First-principles data

compound & symmetry & system & method & shear modulus [GPa] & Young's modulus [GPa] & experiment \\
\hline
Be3CuNi2 & P6/mmm & - & DFT (r2SCAN) & 87 & 221 & - \\
AlVOs2 & Fm-3m & - & DFT (r2SCAN) & 163 & 413 & - \\
Co3Re3W2B4 & Pm & - & DFT (r2SCAN) & 122.3 & 329 & - \\
ilmenite-type NbNaO3 & R-3 & - & DFT (r2SCAN) & 43.5 & 112 & - \\
Hf2AlC MAX phase & P63/mmc & - & DFT (r2SCAN) & 113.9 & 271 & - \\
Ti3Os2Ir & P-3m1 & - & DFT (r2SCAN) & 127 & 327 & - \\
PbZrLi & P63/mmc & - & DFT (r2SCAN) & 57.3 & 138 & - \\
Al3Ru4B2 & P4/mmm & - & DFT (r2SCAN) & 122.4 & 314 & - \\
Pb2Th4La2C & I4/mmm & - & r²SCAN+rVV10 & 21 & 56 & - \\
TiPO4Cl & P4/nmm & - & r²SCAN+rVV10 & 30.9 & 75.9 & - \\
PbTiO3 & R-3 & - & r²SCAN+rVV10 & 30.5 & 75.3 & PbTiO3 (P4mm): Young's modulus 81 GPa (298 K) \\
PtPdRhSi & C2/m & without spin polarization & DFT (r2SCAN) & 55 & 151 & - \\
Mg7Gd & Fm-3m & - & DFT (r2SCAN) & 14 & 37 & - \\
Pd2SrAs2 & I4/mmm & - & DFT-PBE & 32 & 86 & - \\
TiPtSi & Pnma & - & DFT (r2SCAN) & 104.9 & 269 & - \\
NaO2 & Immm & - & r²SCAN+rVV10 & 12.9 & 34.9 & - \\
Mg2SrN2 & P-3m1 & - & DFT (r2SCAN) & 77 & 185 & - \\
Fe2ScSi2 & Pbcm & - & DFT (r2SCAN) & 114 & 272 & - \\
ZrOSe & R-3m & - & r²SCAN+rVV10 & 32 & 80 & - \\